First-principles data

compound & space group & functional & density ρ [g/cc] \\
\hline
Ga2GeSe4 & Cccm & r²SCAN & 5.18 \\
orthorhombic C₆H₅AgN₂S & P2₁2₁2₁, no. 19 & r²SCAN+rVV10 & 2.22 \\
ZrMn2CP & Cmcm & r²SCAN & 6.42 \\
InSb$_{3}$S$_{6}$ & P2$_{1}$/m & r²SCAN+rVV10 & 4.04 \\